Simulation summary

- BaCa4 [Immm]: r2SCAN formation energy 0.02 eV per atom
- Zr2CoIrSb2 [Pm]: r2SCAN electron effective mass 2.30 electron masses
- Ti2Rh5Sn [Pbam]: r2SCAN unscreened plasma energy of free electrons 2.79 eV, least unscreened plasma energy over polarisations 1.95 eV, lowest plasmon 20.68 eV, sunlight absorbed by an opaque piece 40 %, daylight through a 10 nm film 10 %, width of hyperbolic range 0.00 eV
- Ti3Ta2B6 [Cmmm]: r2SCAN states at Fermi level with spin-orbit coupling 0.28 per eV per atom, cohesive energy with spin-orbit coupling 6.98 eV/atom
- La2AgInTe5 [Cmc2_1]: r2SCAN+rVV10 electron effective mass 0.50 electron masses
- Mg4Pd5Al [P4/mmm]: r2SCAN states at the Fermi level 0.31 per eV per atom
- Ca3P14 [P2_1/c]: r2SCAN mean Bader charge (Ca) 1.52 e, mean Bader charge (P) -0.33 e
- SrFeSi4O10 [P4/ncc]: r2SCAN+U mean Bader basin volume (Sr) 17.1 Å³, mean Bader basin volume (Fe) 15.3 Å³, mean Bader basin volume (Si) 2.7 Å³, mean Bader basin volume (O) 17.3 Å³
- Ti2RhPd5 [Pbam]: r2SCAN absorption of a small sphere in water (400 to 700 nm) 7.7 μm²/μm³, absorption of a small sphere in water (700 to 1350 nm) 1.9 μm²/μm³
- TaNb4Mo5 [P4/mmm]: r2SCAN states at Fermi level with spin-orbit coupling 0.57 per eV per atom
- AgBi4Te7 [P-3m1]: r2SCAN+rVV10 nearest neighbours (Ag–Te) 2.96 Å, nearest neighbours (Bi–Te) 3.05 Å
- Zr4PtAu [P4/mcc]: r2SCAN elastic constant (C11) 186 GPa, elastic constant (C12) 127 GPa, elastic constant (C13) 100 GPa, elastic constant (C33) 194 GPa, elastic constant (C44) 37.6 GPa, elastic constant (C66) 5.0 GPa
- LaPt2Al2 [P4/nmm]: r2SCAN permittivity at 633 nm (ε1) -7.6, permittivity at 633 nm (ε2) 12
- CaMg(TeO3)2 [C2/c]: r2SCAN elastic constant (C44) 8.5 GPa, elastic constant (C55) 25.7 GPa, elastic constant (C66) 27.3 GPa, elastic constant (C15) -3.7 GPa, elastic constant (C25) 0.2 GPa, elastic constant (C35) 15.5 GPa
- Mn3TeO6 [R-3]: r2SCAN+U sizes of spin moments (with spin-orbit coupling, Mn) 4.19 μB
- Na3AgCl4 [I4/mmm]: r2SCAN field gradient Vzz (Ag) -0.47 ×10²¹ V/m², field gradient's asymmetry (Ag) 0.00
- KTeOF3 [P2_1]: r2SCAN energy above hull 84 meV/atom, cohesive energy 3.64 eV/atom, density 3.45 g/cm³, formation energy with spin-orbit coupling -2.202 eV/atom
- K4NaNp3O12 [Im-3m]: r2SCAN bulk over shear modulus 1.93, longitudinal sound speed 4.92 km/s, transverse sound speed 2.72 km/s, mean sound speed 3.03 km/s, Debye temperature 361 K, minimum lattice thermal conductivity 0.92 W/(m K)
- NH4(H2O2)F [Pnma]: r2SCAN+rVV10 nearest neighbours (H–O) 1.00 Å, nearest neighbours (N–H) 1.03 Å, nearest neighbours (H–F) 1.53 Å
- TiIrPtZn [F-43m]: r2SCAN formation energy -0.75 eV per atom
- HfTiMoO6 [P4_2nm]: r2SCAN+U Curie Weiss temperature -6.6 K
- CsCe2CuSeS3 [Cmcm]: r2SCAN+rVV10 electron effective mass 0.89 electron masses
- YNiCu2 [R3m]: r2SCAN mean Bader basin volume (Y) 16.0 Å³, mean Bader basin volume (Ni) 16.9 Å³, mean Bader basin volume (Cu) 16.2 Å³
- LiPu2Nb3N6 [C2/m]: r2SCAN volume 12.0 Å³ per atom
- SiO2 [Cc]: r2SCAN bulk modulus 21 GPa; vs lab value: SiO2 (amorphous, fused silica): bulk modulus = 36.9 GPa (Corning 7940)
- HgAsBr [P2_1/m]: r2SCAN+rVV10 field gradient Vzz (As) -10.4 ×10²¹ V/m², field gradient's asymmetry (As) 0.03, quadrupole coupling size (As) 78.6 MHz, highest NQR line (As) 39.3 MHz, field gradient Vzz (Br) 11.3 ×10²¹ V/m², field gradient's asymmetry (Br) 0.92
- VCo10B3 [Fm-3m]: r2SCAN site moments (V) -0.83 μB, site moments (B) -0.09 μB
- Fe2Ni2Pd3 [C2/m]: r2SCAN site moments (Fe) 3.32 μB, site moments (Ni) 0.85 μB
- Rb2TlAgBr4 [Cmcm]: r2SCAN+rVV10 field gradient Vzz (Rb) 2.61 ×10²¹ V/m², field gradient's asymmetry (Rb) 0.50, quadrupole coupling size (Rb) 8.42 MHz, highest NQR line (Rb) 4.38 MHz, field gradient Vzz (Tl) -5.82 ×10²¹ V/m², field gradient's asymmetry (Tl) 0.17
- Ba5Sb2OSe [P4/mmm]: HSE06 calculated least direct gap 1.14 eV, calculated band gap with spin-orbit coupling 0.93 eV, calculated least direct gap with spin-orbit coupling 0.93 eV
- RbSb2(PO4)(SO4)2 [P-1]: r2SCAN electron mass (at 17° from a) 0.67 m_e, electron mass (at 14° from [1−11]) 2.9 m_e, electron mass (at 13° from [1−1−1]) 11 m_e
- Pd2AuSn4 [R-3m]: r2SCAN field gradient Vzz (Pd) -2.35 ×10²¹ V/m², field gradient's asymmetry (Pd) 0.00, quadrupole coupling size (Pd) 37.4 MHz, highest NQR line (Pd) 11.2 MHz